Simulation summary

1. FeNaS$_{2}$ (#146): DFT (r2SCAN) formation energy per atom -0.84 eV atom⁻¹
2. NSCl (Immm): r2SCAN+rVV10 magnetic moment 0.00 μB/atom
3. Al$_{2}$C$_{2}$U (#164): DFT (r2SCAN) volume 12.8 A^3/atom
4. Pb$_{5}$PdTl$_{2}$ (#87): DFT (r2SCAN) volumetric mass density 11.15 g/cm^3, decomposition energy (negative if stable) 37 meV per atom, E$_{coh}$ 2.85 eV atom⁻¹, DOS(E$_{F}$) 0.45 per eV per atom